r2SCAN+rVV10 predicts that a sheet of TaSn2S5Se [Cm] (2 layers) (remark: doubtful) has a work function of 5.87 eV.